Al3PSb2 [P3m1], +1.6% uniaxial strain along [0001] by PET-OMAD-S (machine-learned potential) => strain energy 2.020 meV atom⁻¹, uniaxial stress (tension positive) 1.563 GPa